Computed values

r2SCAN run on N on O's site in amorphous Ga-Zn oxide (Ga:Zn = 1:2), charge 0, with N bonded to Ga at 1.82 Å, Zn at 1.91 Å, Zn at 1.95 Å (remark: a learned potential made the glass) finished: Bader charge of that N = -1.15 e